Calculated properties

Compound & Case & Theory & Remark & Result \\
\hline
rutile O$_2$Ti & complex of an interstitial hydrogen atom and an interstitial hydrogen atom (H$_{\mathrm{i}}$–H$_{\mathrm{i}}$), charge +1, spin 1/2, about C1 symmetry, nucleus: O with 3 Ti at 1.87 to 2.03 Å, 2.03 Å from the atom with the most spin & DD-PBE0 on HSE06 geometries & this charge is never the stable one; the sign means little, as η is near 1 & ¹⁷O C$_Q$ 1.22 MHz \\
reaction SiI$_4$(a) → SiI$_3$(a) + I(a) on IrSi(011), Si termination, b < a < c axis convention & - & rev-vdW-DF2 & this method missed its lab check; it probably has a faster way to split; an earlier saddle may be higher; a reactant or product has no intact minimum & TS energy vs. gas-phase reactant -1.32 eV \\